First-principles data

Within HSE06, WNaCsO4 (space group I-4, tetragonal) is found to have a calculated band gap of 6.29 eV.

Within r²SCAN+rVV10, MgY2Te4 (space group R-3m, rhombohedral) is found to have a calculated band gap of 1.49 eV.

Within Quantum ESPRESSO (PBE, charged gate), H|Si2Ge1|H at +2% strain with 12×10¹² electrons per cm² is found to have a Stark shift of the gap of -93 meV and a capacitance-equivalent thickness of 1.70 nm.

Ca(H2PO2)2 (space group C2/c) was studied in r²SCAN+rVV10, where its calculated least direct gap equals 6.10 eV.

Within r²SCAN+rVV10, AuYTe2 (space group C2/m, monoclinic) is found to have a net moment of 0.00 μB/atom.

BSe (space group R3m, rhombohedral) was studied in r²SCAN+D4, where its volume equals 16.4 Å³/atom.

Within the study of a defect in HSE06 (on r²SCAN's structures), a H interstitial defect (H_i) in Sr3Sb2O3 (space group P6_3, hexagonal) is found to have a defect's donor level by HSE06, below the conduction-band bottom of 1.01 eV, a defect's acceptor level by HSE06, above the valence-band top of 1.28 eV and a defect's deepest level by HSE06, from the nearer band edge of 1.01 eV.

the mercury defect in Al2Ga34N36 was studied in HSE06 configuration-coordinate curves (equal parabolas), with PBE+U band edges corrected to HSE06, where its barrier to hole capture equals 0.702 eV.